First-principles data

Crystal; Symmetry; Functional; Result
monoclinic uranium vanadium sulfide U2VS6; P21/c, no. 14; DFT-r2SCAN; net magnetic moment μ 0.6 μ_B/atom
tetragonal intermetallic TaMn2Al5; I4/mmm, no. 139; DFT-r2SCAN; "400–700 nm absorption cross section per volume of a sphere in water in the small-particle limit 12 μm²/μm³; 700–1350 nm absorption cross section per volume of a sphere in water in the small-particle limit 4.5 μm²/μm³"
BaSn2O3; Pnna; DFT-r2SCAN; "per-atom electron population of the occupied Ba(5p) states 5.9; normalized first moment of the occupied Ba 5p projected density of states about the VBM -12.64 eV; per-atom electron population of the occupied Sn(5s) states 1.4; normalized first moment of the occupied Sn 5s projected density of states about the VBM -5.41 eV; per-atom electron population of the occupied Sn(5p) states 1.4; normalized first moment of the occupied Sn 5p projected density of states about the VBM -3.46 eV"
HfRh2Cu; Fm-3m; DFT-r2SCAN; computed VBM–CBM gap 0.0 eV
orthorhombic rubidium niobium palladium sulfide Rb2NbPdS4; Fddd, no. 70; r2SCAN+rVV10; "electron density-of-states effective mass 1.9 m_e; CB effective density of states at 300 K 6.8e+19 cm^-3; separation between the lowest conduction band and the next one of the same spin 1.55 eV; hole effective mass 3.3 m_e; hole density-of-states effective mass 3.8 m_e; valence-band effective DOS at 300 K 1.9e+20 cm^-3"
monoclinic intermetallic Ba3Rh2Sn4; C2/m, no. 12; DFT-r2SCAN; elastic stiffness constant C46 1.2 GPa
orthorhombic Rb2CrCl3F; Immm, no. 71; r2SCAN+U+rVV10; ΔE to next VB (same spin) 1.27 eV
SrGe2Br6; P21/c; r2SCAN+rVV10; "me* at 4° from a 0.89 m_e; electron effective mass along b 0.90 m_e; electron mass 4° off the ab-plane normal 5.8 m_e"
C28H34N4O4; P-1; r2SCAN+rVV10; "per-atom electron population of the occupied N(2p) states 3.3; normalized first moment of the occupied N 2p projected density of states about the VBM -3.95 eV"
RbCmO2; R-3m; DFT-r2SCAN; "energy above hull (E_hull) 0.0 meV per atom; energy of cohesion 5.27 eV atom⁻¹; density 8.22 g/cm3; net magnetic moment 0.00 μB per formula unit; formation energy with SOC -2.706 eV atom⁻¹"
SrRh2Si2; I4/mmm; DFT-r2SCAN; "bare intraband plasma frequency ħω_p 4.26 eV; smallest principal Drude plasma energy ħω_p 3.79 eV; lowest plasmon energy 14.90 eV; opaque-surface solar absorptance α_sol 48 %; daylight transmittance of a 10 nm film 35 %; width of the hyperbolic frequency range 0.00 eV"
triclinic nickel rhodium sulfide Ni2RhS4; P-1, no. 2; DFT-r2SCAN; net magnetic moment μ 0.0 μ_B/atom
orthorhombic intermetallic Y2ZrRh2; Immm, no. 71; DFT-r2SCAN; heat of formation -0.7 eV atom⁻¹
Pd2VSe6; C2/m; r2SCAN+rVV10; "resistivity × MFP, worst axis 46.0 ×10⁻¹⁶ Ω m²; current spin polarization 15 %"
hexagonal intermetallic Y8IrIn3; P63mc, no. 186; DFT-r2SCAN; "plasma energy ħω_p 0.33 eV; RMS Fermi velocity 1.73 ×10⁵ m/s; ρλ 853 ×10⁻¹⁶ Ω m²; lowest plasma frequency ωp 0.27 eV; maximum Drude plasma frequency 0.36 eV; ρλ product along the best axis 780 ×10⁻¹⁶ Ω m²"
orthorhombic intermetallic Pd6PtZn5; Immm, no. 71; DFT-r2SCAN; "bare intraband plasma frequency ħω_p 5.30 eV; smallest principal Drude plasma energy ħω_p 4.59 eV; Q_LSP (−ε′/ε″) at 633 nm 0.36; opaque-surface solar absorptance α_sol 36 %; daylight transmittance of a 10 nm film 26 %; width of the hyperbolic frequency range 0.00 eV"